According to HISS, V$_{14}$PdIr (#221) has a calculated band gap of 0.00 eV.
According to HSE06 hybrid DFT, a neutral indium-on-gallium antisite defect (site 4 of 4) in In$_2$Ga$_2$P$_3$As (#1) (relative to the pure elements, supercell of 32 atoms) (remark: doubtful: it includes the strain energy of another functional's geometry) has a defect formation energy of 0.35 eV.
At the DFT (PBEsol) level, the ordered Cd$_{0.2}$Zn$_{0.8}$O(100) surface (#82) (film thickness 3.7 Å) shows a surface energy of 1.68 J/m².
At the PET-OMat-S (machine-learned potential) level, Cr$_2$GaC (chromium gallium carbide) (#160) shows an elastic constant C44 of 118.8 GPa, a Poisson's ratio (Hill average) of 0.221, a longitudinal speed of sound in a polycrystal of 6.830 km/s, a transverse speed of sound in a polycrystal of 4.087 km/s and an elastic Debye temperature of 602.6 K.
According to PET-OMat-S (machine-learned potential), WRh$_3$Al$_2$ (#123) has an elastic constant C44 of 149.4 GPa, a Poisson's ratio (Hill average) of 0.262, a longitudinal speed of sound in a polycrystal of 6.030 km/s, a transverse speed of sound in a polycrystal of 3.425 km/s and an elastic Debye temperature of 471.2 K.
At the rVV10 level, a sheet of VSn2S6 (R-3) (1 layer) (remark: doubtful) shows a work function of 6.37 eV.
At the rev-vdW-DF2 level, a neutral ruthenium vacancy in Ta$_2$NbRu (#225) (32-atom supercell) shows a density of states within about 0.4 eV of the Fermi level of 0.790 states/eV per atom.
At the HSE06 hybrid DFT level, In5AsSb4 (I-4) shows a calculated band gap of 0.27 eV.
At the BEEF-vdW level, RuPt (P4/nmm) shows a density of states within about 0.4 eV of the Fermi level of 0.986 states/eV per atom.
At the rev-vdW-DF2 level, a zinc-for-magnesium substitution (site 1 of 3) in Ca$_6$Mg$_5$Al (#12) (1 out of 10) (remark: doubtful: it includes the strain energy of another functional's geometry) shows a substitution energy of -0.28 eV.
At the HSE06 hybrid DFT level, the Lu$_2$Zr$_2$O$_7$(110) surface (#12) (film thickness 16.3 Å) shows an electron affinity of 2.54 eV.
At the DFT (PBEsol) level, Gd substituting for Cd in CdO (Fm-3m) (1 in 16) shows a density of states within about 0.4 eV of the Fermi level of 0.039 states/eV per atom, a spin polarisation near the Fermi level of -0.98 %, a net spin moment of the cell of 6.983 μB and a largest spin moment on one atom of 6.776 μB.
According to r2SCAN meta-GGA, C substituting for B in hP16-WB3 (P63/mmc) (1 in 36) has a lattice constant a of 5.161 Å, a lattice constant c of 6.328 Å, a mean distance from the doped site to its 3 nearest neighbours of 1.658 Å and a change in volume per atom of -0.294 %.
At the r2SCAN+D3(BJ) level, TaSe$_2$H (#160) shows a calculated widest gap near the Fermi level of 1.853 eV and a calculated gap between filled and empty levels of 1.853 eV.
At the MACE-MPA-0 (machine-learned potential) level, Nb3SiN (Cmcm) shows a bulk modulus of 235 GPa.
At the r2SCAN+D3(BJ)-ATM level, Mg$_8$O$_2$AsS$_5$ (#9) (middle dopant pair) shows a net spin moment of the cell of 2 μB, a largest spin moment on one atom of 0.469 μB and an interaction energy of the pair (negative for attraction) of -0.120 eV.
At the HISS level, the MgCoAs(010) surface (#62) (film thickness 7.9 Å) (remark: doubtful) shows an electron affinity of 4.23 eV.
According to r2SCAN+D3(BJ)-ATM, the (100) surface of SrPtAuAl5 (Imm2) (8.2 Å film) has a surface energy of 1.39 J/m².
According to r2SCAN meta-GGA, a bismuth-for-silicon substitution (site 6 of 7) in ordered Si$_{0.5}$Ge$_{0.5}$ (#1) (1 out of 14) has a lattice constant a of 3.972 Å, a lattice constant b of 6.849 Å, a lattice constant c of 11.87 Å, a mean distance from the doped site to its 4 nearest neighbours of 2.690 Å and a change in volume per atom of 2.799 %.
According to HSE06 hybrid DFT, the Nb$_4$W$_3$Mo$_4$(110) surface (#12) (film thickness 13.3 Å) has a density of states within about 0.2 eV of the Fermi level of 0.530 states/eV per atom.
At the BEEF-vdW level, the (10-10) surface of Tl2MnGeCl6 (R-3) (8.3 Å film) (remark: not the ground state) shows an ionization potential of 5.99 eV.
According to DFT-LDA, a magnesium-for-tin substitution in chalcopyrite zinc tin diarsenide (1 out of 8) (remark: doubtful: it includes the strain energy of another functional's geometry) has a substitution energy of 0.34 eV.
According to OFR2, a tin-for-chromium substitution (site 2 of 2) in RhCr$_3$S$_6$ (#148) (1 out of 9) (remark: doubtful: it includes the strain energy of another functional's geometry) has a substitution energy of 1.91 eV.
According to r2SCAN meta-GGA, a neutral zirconium-on-iron antisite defect in Zr$_2$Fe$_3$Rh (#194) (relative to the pure elements, supercell of 36 atoms) (remark: doubtful) has a defect formation energy of -3.83 eV.